DFT results

KAlS₂ (C2) by r2SCAN → volume 30.2 Å³ per atom
PbZnSSe (Cm) by PBEsol → volume 24.3 Å³ per atom